DFT results

Calculations on tetragonal LaYSb (space group P4/nmm) with r²SCAN+rVV10 yield a free-carrier plasma frequency of 2.60 eV, a Fermi velocity vF (rms) of 3.30 ×10⁵ m/s, a resistivity–mean free path product (ρλ) of 26.8 ×10⁻¹⁶ Ω m², a lowest free-carrier plasma energy of 1.52 eV, a plasma frequency along the direction where it is highest of 3.00 eV and a resistivity scaling figure of merit ρλ for the best axis of 20.1 ×10⁻¹⁶ Ω m².

Calculations on tetragonal La2TiPd3As4 (space group P-4m2) with DFT (r2SCAN) yield a free-carrier plasma frequency of 2.80 eV, a Fermi velocity vF (rms) of 3.78 ×10⁵ m/s, a resistivity–mean free path product (ρλ) of 29.8 ×10⁻¹⁶ Ω m², a lowest free-carrier plasma energy of 0.96 eV, a plasma frequency along the direction where it is highest of 3.36 eV and a resistivity scaling figure of merit ρλ for the best axis of 21.5 ×10⁻¹⁶ Ω m².

Calculations on orthorhombic ScMg2Ir (space group Cmcm) with DFT (r2SCAN) yield a free-carrier plasma frequency of 4.03 eV, a Fermi velocity vF (rms) of 5.05 ×10⁵ m/s, a resistivity–mean free path product (ρλ) of 15.9 ×10⁻¹⁶ Ω m², a lowest free-carrier plasma energy of 3.40 eV, a plasma frequency along the direction where it is highest of 4.36 eV and a resistivity scaling figure of merit ρλ for the best axis of 12.8 ×10⁻¹⁶ Ω m².

With DFT (r2SCAN), we obtain for rhombohedral Li4AmAs2 (space group R-3m) a free-carrier plasma frequency of 1.49 eV, a Fermi velocity vF (rms) of 3.17 ×10⁵ m/s, a resistivity–mean free path product (ρλ) of 75.4 ×10⁻¹⁶ Ω m², a lowest free-carrier plasma energy of 1.29 eV, a plasma frequency along the direction where it is highest of 1.58 eV and a resistivity scaling figure of merit ρλ for the best axis of 64.1 ×10⁻¹⁶ Ω m².

With DFT (r2SCAN), we obtain for Sc3IrIn2 (space group Cmmm) a free-carrier plasma frequency of 2.81 eV, a Fermi velocity vF (rms) of 3.61 ×10⁵ m/s, a resistivity–mean free path product (ρλ) of 23.8 ×10⁻¹⁶ Ω m², a lowest free-carrier plasma energy of 2.07 eV, a plasma frequency along the direction where it is highest of 3.31 eV and a resistivity scaling figure of merit ρλ for the best axis of 17.2 ×10⁻¹⁶ Ω m².

With DFT (r2SCAN), we obtain for rhombohedral AgMnIn4S8 (space group R3m) a free-carrier plasma frequency of 0.91 eV, a Fermi velocity vF (rms) of 1.82 ×10⁵ m/s, a resistivity–mean free path product (ρλ) of 130 ×10⁻¹⁶ Ω m², a lowest free-carrier plasma energy of 0.57 eV, a plasma frequency along the direction where it is highest of 1.03 eV and a resistivity scaling figure of merit ρλ for the best axis of 101 ×10⁻¹⁶ Ω m².

With DFT (r2SCAN), we obtain for ScWC2 (space group R-3m) a free-carrier plasma frequency of 5.22 eV, a Fermi velocity vF (rms) of 5.35 ×10⁵ m/s, a resistivity–mean free path product (ρλ) of 10.2 ×10⁻¹⁶ Ω m², a lowest free-carrier plasma energy of 4.98 eV, a plasma frequency along the direction where it is highest of 5.34 eV and a resistivity scaling figure of merit ρλ for the best axis of 9.95 ×10⁻¹⁶ Ω m².

With DFT (r2SCAN), we obtain for Pa2CH2 (space group P-3m1) a free-carrier plasma frequency of 2.66 eV, a Fermi velocity vF (rms) of 2.76 ×10⁵ m/s, a resistivity–mean free path product (ρλ) of 20.9 ×10⁻¹⁶ Ω m², a lowest free-carrier plasma energy of 2.58 eV, a plasma frequency along the direction where it is highest of 2.71 eV and a resistivity scaling figure of merit ρλ for the best axis of 20.7 ×10⁻¹⁶ Ω m².

With DFT (r2SCAN), we obtain for monoclinic La4MgCo (space group C2/c) a free-carrier plasma frequency of 2.10 eV, a Fermi velocity vF (rms) of 2.34 ×10⁵ m/s, a resistivity–mean free path product (ρλ) of 28.2 ×10⁻¹⁶ Ω m², a lowest free-carrier plasma energy of 1.79 eV, a plasma frequency along the direction where it is highest of 2.47 eV and a resistivity scaling figure of merit ρλ for the best axis of 21.1 ×10⁻¹⁶ Ω m².

With DFT (r2SCAN), we obtain for cubic La21Mn8Sn7C12 (space group Fm-3m) a free-carrier plasma frequency of 1.19 eV, a Fermi velocity vF (rms) of 1.33 ×10⁵ m/s and a resistivity–mean free path product (ρλ) of 50.5 ×10⁻¹⁶ Ω m².

Calculations on KHg (space group P-1) with DFT (r2SCAN) yield a free-carrier plasma frequency of 2.49 eV, a Fermi velocity vF (rms) of 4.96 ×10⁵ m/s, a resistivity–mean free path product (ρλ) of 41.9 ×10⁻¹⁶ Ω m², a lowest free-carrier plasma energy of 1.99 eV, a plasma frequency along the direction where it is highest of 2.97 eV and a resistivity scaling figure of merit ρλ for the best axis of 29.7 ×10⁻¹⁶ Ω m².

Calculations on In3SnBi2 (space group C2/c) with r²SCAN+rVV10 yield a free-carrier plasma frequency of 5.02 eV, a Fermi velocity vF (rms) of 7.83 ×10⁵ m/s, a resistivity–mean free path product (ρλ) of 16.4 ×10⁻¹⁶ Ω m², a lowest free-carrier plasma energy of 4.42 eV, a plasma frequency along the direction where it is highest of 5.33 eV and a resistivity scaling figure of merit ρλ for the best axis of 14.8 ×10⁻¹⁶ Ω m².